First-principles data

At the r2SCAN shifted to the HSE06 gap level, monoclinic Na3CeSc2S6 (space group No. 12) shows a refractive index n for 589 nm light polarised normal to (001) of 2.10, an index of refraction along b at a wavelength of 589 nm of 2.25 and a na(589 nm) of 2.25.
At the r2SCAN shifted to the HSE06 gap with spin–orbit coupling level, monoclinic Ba2SiPo2S2 (space group No. 11) shows an index of refraction along b at a wavelength of 589 nm of 2.77, a refractive index at 589 nm for light polarized almost perpendicular to the bc plane of 2.85 and a refractive index n for 589 nm light polarised at 3° to the c axis of 3.50.
At the r2SCAN+rVV10 shifted to the HSE06 gap level, AgCdScBr6 (space group P-31c) shows a refractive index at 589 nm (E ⊥ c) of 2.15 and a refractive index n in the crystallographic c direction at λ = 589 nm of 2.14.
According to r2SCAN shifted to the HSE06 gap, tetragonal Y3Si6N11 (space group No. 100) has a refractive index at 589 nm (E ⊥ c) of 2.20 and a refractive index n in the crystallographic c direction at λ = 589 nm of 2.16.
At the r2SCAN+rVV10 shifted to the HSE06 gap level, monoclinic Pu(HF2)F3 (space group No. 15) shows a n (λ = 589 nm, E at 32° to a) of 1.49, a refractive index n for 589 nm light polarised at 11° to the c axis of 1.54 and an index of refraction along b at a wavelength of 589 nm of 1.62.
According to r2SCAN+rVV10 shifted to the HSE06 gap, C12H13NO3 (space group P21) has an index of refraction along b at a wavelength of 589 nm of 1.63, a n (λ = 589 nm, E at 36° to a) of 1.71 and a refractive index n for 589 nm light polarised at 32° to the c axis of 1.85.
At the r2SCAN+rVV10 shifted to the HSE06 gap level, orthorhombic Li2GeBr4 (space group No. 43) shows a na(589 nm) of 2.27, an index of refraction along b at a wavelength of 589 nm of 2.27 and a refractive index n in the crystallographic c direction at λ = 589 nm of 2.16.
At the r2SCAN+U+rVV10 shifted to the HSE06 gap level, RbGe2VCl8 (space group P-1) shows a refractive index n for 589 nm light polarised at 26° to the c axis of 1.95, a real part of the refractive index at 589 nm with the electric field 58° off the b axis of 2.01 and a n (λ = 589 nm, E at 28° to a) of 2.12.
At the r2SCAN shifted to the HSE06 gap level, tetragonal AgCuCdSiSe4 (space group No. 82) shows a refractive index at 589 nm (E ⊥ c) of 2.88 and a refractive index n in the crystallographic c direction at λ = 589 nm of 2.99.
At the r2SCAN shifted to the HSE06 gap level, triclinic Ba2CrN3 (space group No. 2) shows a n (λ = 589 nm, E at 19° to a) of 2.62, a real part of the refractive index at 589 nm with the electric field 22° off the b axis of 3.00 and a refractive index n for 589 nm light polarised at 39° to the c axis of 3.11.
At the r2SCAN shifted to the HSE06 gap level, orthorhombic P2O5 (space group No. 43) shows a na(589 nm) of 1.57, an index of refraction along b at a wavelength of 589 nm of 1.56 and a refractive index n in the crystallographic c direction at λ = 589 nm of 1.61. As measured, it has a refractive index of 1.578 (O-form, orthorhombic, at 589 nm, middle principal value) and a refractive index of 1.578 (orthorhombic, at 589 nm, middle principal value, metastable phase).
At the r2SCAN+rVV10 shifted to the HSE06 gap level, orthorhombic Ca2CdAsP (space group No. 36) shows a na(589 nm) of 3.44, an index of refraction along b at a wavelength of 589 nm of 3.74 and a refractive index n in the crystallographic c direction at λ = 589 nm of 3.53.
At the r2SCAN+rVV10 shifted to the HSE06 gap level, monoclinic Rb2Ag2SrBr6 (space group No. 12) shows a refractive index n for 589 nm light polarised at 10° to the c axis of 1.76, an index of refraction along b at a wavelength of 589 nm of 1.79 and a n (λ = 589 nm, E at 19° to a) of 1.84.
At the r2SCAN shifted to the HSE06 gap level, triclinic Sr2Ru3O10 (space group No. 2) shows a real part of the refractive index at 589 nm with the electric field 47° off the b axis of 2.95, a refractive index n for 589 nm light polarised at 19° to the c axis of 3.37 and a n (λ = 589 nm, E at 6° to a) of 3.49.
According to r2SCAN+rVV10 shifted to the HSE06 gap, tetragonal Sr3SnS4 (space group No. 139) has a refractive index at 589 nm (E ⊥ c) of 3.17 and a refractive index n in the crystallographic c direction at λ = 589 nm of 2.60.
At the r2SCAN+rVV10 shifted to the HSE06 gap level, Cs2SrSnBr6 (space group P4/mmm) shows a refractive index at 589 nm (E ⊥ c) of 2.21 and a refractive index n in the crystallographic c direction at λ = 589 nm of 1.93.
According to r2SCAN+rVV10 shifted to the HSE06 gap, tetragonal KHgI (space group No. 129) has a refractive index at 589 nm (E ⊥ c) of 2.67 and a refractive index n in the crystallographic c direction at λ = 589 nm of 2.32.
At the r2SCAN+rVV10 shifted to the HSE06 gap level, rhombohedral K2SrSnCl6 (space group No. 146) shows a refractive index at 589 nm (E ⊥ c) of 1.79 and a refractive index n in the crystallographic c direction at λ = 589 nm of 1.77.
According to r2SCAN shifted to the HSE06 gap, rhombohedral ZnAl4As4Se (space group No. 160) has a refractive index at 589 nm (E ⊥ c) of 2.99 and a refractive index n in the crystallographic c direction at λ = 589 nm of 3.02.
At the r2SCAN shifted to the HSE06 gap level, TbLuCu2O2Se2 (space group P4mm) shows a refractive index at 589 nm (E ⊥ c) of 2.86 and a refractive index n in the crystallographic c direction at λ = 589 nm of 2.70.
According to r2SCAN+rVV10 shifted to the HSE06 gap, triclinic C9H10Br3NO (space group No. 2) has a n (λ = 589 nm, E at 21° to a) of 1.70, a refractive index n for 589 nm light polarised at 42° to the c axis of 1.82 and a real part of the refractive index at 589 nm with the electric field 38° off the b axis of 1.90.
At the r2SCAN+rVV10 shifted to the HSE06 gap level, triclinic C17H14O7 (space group No. 2) shows a refractive index n for 589 nm light polarised at 45° to the c axis of 1.52, a refractive index n for 589 nm light polarised nearly perpendicular to (010) of 2.06 and a n (λ = 589 nm, E at 31° to a) of 2.52.
At the r2SCAN+rVV10 shifted to the HSE06 gap level, triclinic Cs2TiSe2S (space group No. 2) shows a n (λ = 589 nm, E at 9° to a) of 2.03, a real part of the refractive index at 589 nm with the electric field 34° off the b axis of 2.31 and a refractive index n for 589 nm light polarised almost normal to the a–b plane of 2.35.
According to r2SCAN+rVV10 shifted to the HSE06 gap, triclinic C10H5Cl2NO2 (space group No. 2) has a n (λ = 589 nm, E at 27° to a) of 1.61, a real part of the refractive index at 589 nm with the electric field 19° off the b axis of 1.99 and a refractive index n for 589 nm light polarised at 27° to the c axis of 2.32.
At the r2SCAN shifted to the HSE06 gap level, monoclinic K3LiPd2O6 (space group No. 12) shows a refractive index n for 589 nm light polarised normal to (001) of 2.23, a na(589 nm) of 2.60 and an index of refraction along b at a wavelength of 589 nm of 2.60.
At the r2SCAN+rVV10 shifted to the HSE06 gap level, rhombohedral CeBr2F (space group No. 160) shows a refractive index at 589 nm (E ⊥ c) of 1.78 and a refractive index n in the crystallographic c direction at λ = 589 nm of 1.77.
According to r2SCAN+U+rVV10 shifted to the HSE06 gap, orthorhombic MoN2F5 (space group No. 71) has a na(589 nm) of 1.51, an index of refraction along b at a wavelength of 589 nm of 1.77 and a refractive index n in the crystallographic c direction at λ = 589 nm of 1.72.
According to r2SCAN+U shifted to the HSE06 gap, triclinic Fr2Cu3NiF10 (space group No. 2) has a real part of the refractive index at 589 nm with the electric field 29° off the b axis of 1.54, a refractive index n for 589 nm light polarised at 31° to the c axis of 1.58 and a n (λ = 589 nm, E at 57° to a) of 1.59.
At the r2SCAN+rVV10 shifted to the HSE06 gap level, rhombohedral Ag3SbTe3 (space group No. 148) shows a refractive index at 589 nm (E ⊥ c) of 4.52 and a refractive index n in the crystallographic c direction at λ = 589 nm of 5.46.
According to r2SCAN shifted to the HSE06 gap, trigonal Tl3NbBr2F6 (space group No. 164) has a refractive index at 589 nm (E ⊥ c) of 1.99 and a refractive index n in the crystallographic c direction at λ = 589 nm of 2.15.
According to r2SCAN+rVV10 shifted to the HSE06 gap, monoclinic Pt(NH3)2(OH)Cl·H2O (space group No. 14) has a n (λ = 589 nm, E at 20° to a) of 1.71, an index of refraction along b at a wavelength of 589 nm of 1.72 and a refractive index n for 589 nm light polarised at 40° to the c axis of 1.79.
At the r2SCAN+rVV10 shifted to the HSE06 gap level, orthorhombic LaBiSe3 (space group No. 62) shows a na(589 nm) of 4.34, an index of refraction along b at a wavelength of 589 nm of 4.16 and a refractive index n in the crystallographic c direction at λ = 589 nm of 4.33.